First-principles data

DFT-HSE06 gives the neutral point defect V_Li in Li2HgHF6 [C2/m, monoclinic] (30-atom cell) a density of electronic states g(E) within roughly 0.4 eV on either side of the Fermi level of 0.219 states/eV per atom.
AM05 gives Mg substituting for Ti in TiCoSi [P-62m] (16.7% Mg) a density of electronic states g(E) within roughly 0.4 eV on either side of the Fermi level of 0.663 states/eV per atom.
DFT-HSE06 predicts that the point defect Si_As (next to 6 Zr) in HfZrSbAs [P-3m1, trigonal] (1 in 8) has a density of electronic states g(E) within roughly 0.4 eV on either side of the Fermi level of 0.267 states/eV per atom.
DFT (LDA) predicts that AuAg6In2 [C2/m, monoclinic] has a density of electronic states g(E) within roughly 0.4 eV on either side of the Fermi level of 0.282 states/eV per atom.